Calculated properties

[DFT-r2SCAN] VW in Imma (remark: metallic, and in good metals electrons carry most of the heat): bulk over shear modulus = 3.41, longitudinal sound speed = 5.13 km/s, transverse sound speed = 2.35 km/s, mean sound speed = 2.65 km/s, Debye temperature = 324 K, minimum lattice thermal conductivity = 0.92 W/(m K)
[DFT-r2SCAN] CsLiCdP2O7 in No. 26: bulk over shear modulus = 2.19, longitudinal sound speed = 4.53 km/s, transverse sound speed = 2.41 km/s, mean sound speed = 2.69 km/s, Debye temperature = 325 K, minimum lattice thermal conductivity = 0.86 W/(m K)
[DFT-r2SCAN] ZnGaPS in No. 160: bulk over shear modulus = 1.76, longitudinal sound speed = 5.92 km/s, transverse sound speed = 3.37 km/s, mean sound speed = 3.74 km/s, Debye temperature = 411 K, minimum lattice thermal conductivity = 0.96 W/(m K)
[DFT-r2SCAN] PdPt2B2 in Cc (remark: metallic, and in good metals electrons carry most of the heat): bulk over shear modulus = 3.11, longitudinal sound speed = 4.84 km/s, transverse sound speed = 2.30 km/s, mean sound speed = 2.58 km/s, Debye temperature = 334 K, minimum lattice thermal conductivity = 0.99 W/(m K)
[DFT-r2SCAN] Sc4Ag3Sn in P4/mmm (remark: metallic, and in good metals electrons carry most of the heat): bulk over shear modulus = 2.49, longitudinal sound speed = 4.60 km/s, transverse sound speed = 2.35 km/s, mean sound speed = 2.63 km/s, Debye temperature = 286 K, minimum lattice thermal conductivity = 0.69 W/(m K)
[DFT-r2SCAN] AuSnAs2 in No. 12 (remark: metallic, and in good metals electrons carry most of the heat): bulk over shear modulus = 2.01, longitudinal sound speed = 3.59 km/s, transverse sound speed = 1.96 km/s, mean sound speed = 2.19 km/s, Debye temperature = 231 K, minimum lattice thermal conductivity = 0.52 W/(m K)
[DFT-r2SCAN] Ca2LaCo4Ga2 in C2/m (remark: metallic, and in good metals electrons carry most of the heat): bulk over shear modulus = 2.40, longitudinal sound speed = 4.28 km/s, transverse sound speed = 2.22 km/s, mean sound speed = 2.48 km/s, Debye temperature = 275 K, minimum lattice thermal conductivity = 0.67 W/(m K)
[DFT-r2SCAN] Sr4Au5Ge3 in No. 8 (remark: metallic, and in good metals electrons carry most of the heat): bulk over shear modulus = 1.68, longitudinal sound speed = 2.94 km/s, transverse sound speed = 1.70 km/s, mean sound speed = 1.88 km/s, Debye temperature = 195 K, minimum lattice thermal conductivity = 0.43 W/(m K)
[DFT-r2SCAN] Ca3TiNb3N8 in No. 166 (remark: metallic, and in good metals electrons carry most of the heat): bulk over shear modulus = 1.38, longitudinal sound speed = 8.58 km/s, transverse sound speed = 5.21 km/s, mean sound speed = 5.76 km/s, Debye temperature = 739 K, minimum lattice thermal conductivity = 2.0 W/(m K)
[DFT-r2SCAN] Sc5RhIr4 in No. 123 (remark: metallic, and in good metals electrons carry most of the heat): bulk over shear modulus = 2.31, longitudinal sound speed = 5.00 km/s, transverse sound speed = 2.62 km/s, mean sound speed = 2.93 km/s, Debye temperature = 342 K, minimum lattice thermal conductivity = 0.88 W/(m K)
[r²SCAN+rVV10] AuSbSe in No. 15: bulk over shear modulus = 1.70, longitudinal sound speed = 2.87 km/s, transverse sound speed = 1.65 km/s, mean sound speed = 1.83 km/s, Debye temperature = 188 K, minimum lattice thermal conductivity = 0.41 W/(m K)
[r²SCAN+rVV10] GaGeS in No. 166: bulk over shear modulus = 1.58, longitudinal sound speed = 4.21 km/s, transverse sound speed = 2.47 km/s, mean sound speed = 2.73 km/s, Debye temperature = 290 K, minimum lattice thermal conductivity = 0.65 W/(m K)
[DFT-r2SCAN] Pb3(PO4)2 in C2/c: bulk over shear modulus = 1.89, longitudinal sound speed = 3.26 km/s, transverse sound speed = 1.82 km/s, mean sound speed = 2.03 km/s, Debye temperature = 243 K, minimum lattice thermal conductivity = 0.62 W/(m K)
[r²SCAN+rVV10] MgPo (magnesium polonide) in No. 216: bulk over shear modulus = 3.01, longitudinal sound speed = 3.01 km/s, transverse sound speed = 1.44 km/s, mean sound speed = 1.62 km/s, Debye temperature = 146 K, minimum lattice thermal conductivity = 0.30 W/(m K)
[DFT-r2SCAN] SrLaIn2 in No. 123 (remark: metallic, and in good metals electrons carry most of the heat): bulk over shear modulus = 1.91, longitudinal sound speed = 3.44 km/s, transverse sound speed = 1.91 km/s, mean sound speed = 2.13 km/s, Debye temperature = 199 K, minimum lattice thermal conductivity = 0.40 W/(m K)
[r²SCAN+U] Cr3Ti3Nb2O16 in No. 1: bulk over shear modulus = 1.96, longitudinal sound speed = 6.76 km/s, transverse sound speed = 3.72 km/s, mean sound speed = 4.15 km/s, Debye temperature = 546 K, minimum lattice thermal conductivity = 1.5 W/(m K)
[r²SCAN+U] Ba3Cr2O8 in Cc: bulk over shear modulus = 2.26, longitudinal sound speed = 4.89 km/s, transverse sound speed = 2.58 km/s, mean sound speed = 2.88 km/s, Debye temperature = 343 K, minimum lattice thermal conductivity = 0.89 W/(m K)
[DFT-r2SCAN] Ti4SbPN2 in P-6m2 (remark: metallic, and in good metals electrons carry most of the heat): bulk over shear modulus = 2.52, longitudinal sound speed = 6.83 km/s, transverse sound speed = 3.48 km/s, mean sound speed = 3.90 km/s, Debye temperature = 490 K, minimum lattice thermal conductivity = 1.4 W/(m K)
[DFT-r2SCAN] Ta5VW2 in No. 139 (remark: metallic, and in good metals electrons carry most of the heat): bulk over shear modulus = 3.27, longitudinal sound speed = 4.30 km/s, transverse sound speed = 2.00 km/s, mean sound speed = 2.26 km/s, Debye temperature = 261 K, minimum lattice thermal conductivity = 0.70 W/(m K)
[DFT-r2SCAN] LaFe9Si4 in No. 140 (remark: metallic, and in good metals electrons carry most of the heat): bulk over shear modulus = 1.81, longitudinal sound speed = 5.51 km/s, transverse sound speed = 3.11 km/s, mean sound speed = 3.45 km/s, Debye temperature = 432 K, minimum lattice thermal conductivity = 1.1 W/(m K)
[DFT-r2SCAN] DyBi2O4Br in No. 123: bulk over shear modulus = 1.78, longitudinal sound speed = 3.90 km/s, transverse sound speed = 2.21 km/s, mean sound speed = 2.46 km/s, Debye temperature = 282 K, minimum lattice thermal conductivity = 0.69 W/(m K)
[DFT-r2SCAN] EuNi5As3 in Cmcm (remark: metallic, and in good metals electrons carry most of the heat): bulk over shear modulus = 2.46, longitudinal sound speed = 5.02 km/s, transverse sound speed = 2.58 km/s, mean sound speed = 2.89 km/s, Debye temperature = 352 K, minimum lattice thermal conductivity = 0.95 W/(m K)
[r²SCAN+rVV10] HgCd3Te4 in No. 215: bulk over shear modulus = 3.17, longitudinal sound speed = 3.11 km/s, transverse sound speed = 1.47 km/s, mean sound speed = 1.65 km/s, Debye temperature = 151 K, minimum lattice thermal conductivity = 0.32 W/(m K)
[r²SCAN+rVV10] Rb2USe3S in No. 71: bulk over shear modulus = 2.66, longitudinal sound speed = 3.18 km/s, transverse sound speed = 1.59 km/s, mean sound speed = 1.78 km/s, Debye temperature = 164 K, minimum lattice thermal conductivity = 0.34 W/(m K)
[r²SCAN+rVV10] BaPt(CN)4·4H2O in C2/c: bulk over shear modulus = 2.94, longitudinal sound speed = 3.61 km/s, transverse sound speed = 1.75 km/s, mean sound speed = 1.96 km/s, Debye temperature = 259 K, minimum lattice thermal conductivity = 0.78 W/(m K)
[DFT-r2SCAN] Sc2Zr3Ge4 in No. 14 (remark: metallic, and in good metals electrons carry most of the heat): bulk over shear modulus = 1.80, longitudinal sound speed = 5.65 km/s, transverse sound speed = 3.19 km/s, mean sound speed = 3.55 km/s, Debye temperature = 391 K, minimum lattice thermal conductivity = 0.92 W/(m K)
[DFT-r2SCAN] Ca4Ag2Sn in No. 166 (remark: metallic, and in good metals electrons carry most of the heat): bulk over shear modulus = 1.66, longitudinal sound speed = 3.76 km/s, transverse sound speed = 2.17 km/s, mean sound speed = 2.41 km/s, Debye temperature = 234 K, minimum lattice thermal conductivity = 0.48 W/(m K)
[DFT-r2SCAN] Ga2SeO6 in P42/mnm: bulk over shear modulus = 1.90, longitudinal sound speed = 7.80 km/s, transverse sound speed = 4.34 km/s, mean sound speed = 4.83 km/s, Debye temperature = 676 K, minimum lattice thermal conductivity = 2.0 W/(m K)
[r²SCAN+rVV10] As2Se3 (diarsenic triselenide) in No. 62: bulk over shear modulus = 2.44, longitudinal sound speed = 2.72 km/s, transverse sound speed = 1.40 km/s, mean sound speed = 1.57 km/s, Debye temperature = 160 K, minimum lattice thermal conductivity = 0.36 W/(m K) [measured: As2Se3 (amorphous): longitudinal speed of sound = 2.25 km/s, transverse speed of sound = 1.29 km/s (290 K), Debye temperature = 350 K (calorimetric, glass, from Cp-T curves up to Tg, ±50 K, heat capacity curves)]
[DFT-r2SCAN] PrNi4B in P6/mmm (remark: metallic, and in good metals electrons carry most of the heat): bulk over shear modulus = 2.13, longitudinal sound speed = 5.59 km/s, transverse sound speed = 3.01 km/s, mean sound speed = 3.36 km/s, Debye temperature = 428 K, minimum lattice thermal conductivity = 1.2 W/(m K)
[DFT-r2SCAN] PrMgRh in Pnma (remark: metallic, and in good metals electrons carry most of the heat): bulk over shear modulus = 2.82, longitudinal sound speed = 4.11 km/s, transverse sound speed = 2.02 km/s, mean sound speed = 2.27 km/s, Debye temperature = 240 K, minimum lattice thermal conductivity = 0.58 W/(m K)
[r²SCAN+rVV10] BaCdOSe in No. 186: bulk over shear modulus = 2.48, longitudinal sound speed = 3.80 km/s, transverse sound speed = 1.95 km/s, mean sound speed = 2.18 km/s, Debye temperature = 222 K, minimum lattice thermal conductivity = 0.50 W/(m K)